| compound | symmetry | case | functional | remark | result |
|---|---|---|---|---|---|
| VTe2 | P-6m2 | +1% biaxial strain in the (0001) plane | SOGGA | - | net spin moment 0.3 μB per atom |
| indium monoxide (InO) | I4/mmm | +2% biaxial strain parallel to (001), zero out-of-plane strain | LDA (VWN) | doubtful: the gap is so narrow that the bands may be crossed or inverted | calculated minimum direct band gap 0.070 eV |